Computed values

Calculations on MgHfZr2 [Pmm2, No. 25] (pressure: 6 GPa) with DFT (PBEsol) yield a longest Zr bond length in the first coordination shell of 3.135 angstrom and a volume change of -6.231 %.

With DFT (PBE), we obtain for Zr2TiPdSi4 [Pm, No. 6] (biaxial ε∥ = -1.2%, (001) plane) a longest Zr bond length in the first coordination shell of 3.299 angstrom and a strain along the (001) plane normal of 1.860 %.